Simulation summary

Cd2I3 in P-3m1, trigonal, (0001) surface plane by r2SCAN+rVV10 -> VBM depth below vacuum 6.0 eV